crystal; symmetry; case; theory; remark; specific surface energy [J/m^2]
CaB4O7; Pmn21; (010) surface; r2SCAN meta-GGA; -; 0.9
ordered PtIn1.5Al0.5(211) slab; Ibam; -; r2SCAN meta-GGA; -; 0.9
CoBr2 (cobalt(II) bromide); Pnma; (210) slab; r2SCAN+rVV10; -; 0.3
ordered CoGe0.5Si0.5(101) slab; P2_1; non-spin-polarized; r2SCAN meta-GGA; -; 1.6
FeScO3(10-11) slab; P6_3/mmc; -; r2SCAN+U; -; 1.4
V3FeNi2Si3(122) slab; Amm2; -; r2SCAN meta-GGA; -; 2.4
TaNb3Mn8AlSn3(110) slab; Pm-3m; -; r2SCAN meta-GGA; -; 1.5
FeRhAl2(112) slab; I4/mmm; -; r2SCAN meta-GGA; -; 1.9
In7P5S3; R3m; (10-14) surface; r2SCAN+rVV10; -; 0.7
Fe3Ni(21-30) slab; P6_3/mmc; -; r2SCAN meta-GGA; -; 2.2
V6Fe12Ga5Ge(110) slab; Cmmm; -; r2SCAN meta-GGA; -; 2.4
La2Mo2O9 (LAMOX); P1; (100) slab; r2SCAN meta-GGA; -; 0.6
Mn3Cu2(105) slab; I4/mmm; -; r2SCAN meta-GGA; -; 1.8
Rb3NbTe4; I-43m; (111) surface; r2SCAN+rVV10; -; 0.3
NaCaBi; P4/nmm; (210) surface; r2SCAN meta-GGA; -; 0.5
Ti3MoFe8; R3m; (01-18) surface; r2SCAN meta-GGA; -; 2.6
K3LiGe2Si2(100) slab; Pnma; -; r2SCAN meta-GGA; perhaps lowered by a distortion; 0.4
CaMn4C4; I4/m; (310) surface; r2SCAN meta-GGA; -; 1.7
Ba2Ni17(11-23) slab; R-3m; -; r2SCAN meta-GGA; -; 1.4
V4N5(130) slab; I4/m; -; r2SCAN meta-GGA; -; 1.1
FeIn2AlO6(21-30) slab; P-6m2; -; r2SCAN+U; -; 1.4
MoFe2Ga4(101) slab; I4/mmm; -; r2SCAN meta-GGA; -; 1.4
Na2Se2O7(101) slab; Fdd2; -; r2SCAN meta-GGA; -; 0.3
BeAl2SiN4(230) slab; Pmn2_1; -; r2SCAN meta-GGA; -; 2.3
VCrCo2Si2(20-1) slab; P2_1/m; -; DFT (PBEsol); -; 2.9
GdBrF; P63mc; (10-13) surface; r2SCAN+rVV10; may be polar; 0.4
Cu2Fe3CrO8(110) slab; P222_1; -; r2SCAN meta-GGA; -; 1.2
LiGaI4; P21/c; (110) surface; r2SCAN+rVV10; -; 0.1
Co9Si4B2(321) slab; I-42m; -; r2SCAN meta-GGA; -; 2.5
As2Te3 (arsenic telluride); P2_1/c; (120) slab; r2SCAN+D4; -; 0.3
NiO2; P42/mnm; (310) surface; r2SCAN meta-GGA; perhaps lowered by a distortion; 1.0
T2-MgAl2C2(0001) slab; P-3m1; -; r2SCAN meta-GGA; -; 1.4